DFT results

We ran PBEsol on r2SCAN+rVV10 geometries on a proton bound to O at the 180° domain wall on (11-20) in R3c LiTaO3 (Y-wall, charge state +1, defect site (0.25, 0.625, 0.875) in rhombohedral coordinates of the non-polar reference structure, 81 Å² wall area per defect) (remark: not checked against measurements; a deeper place may be missing; uncorrected for its images' field, which can attract the wall) and found that its defect binding energy at the domain wall, where positive values favour binding is 0.098 eV.